{"compound": "HfZrRuRh", "space_group": "F-43m", "system": "(110) facet, 6.9 Å film", "method": "DFT (PBEsol)", "remark": "doubtful", "density of states within about 0.2 eV of the Fermi energy [states/eV per atom]": 0.600}
{"compound": "BaHfSe3", "space_group": "Cmcm", "system": "(001) surface, 5.2 Å film", "method": "DFT (r2SCAN)", "E_vac − E_CBM [eV]": 3.29}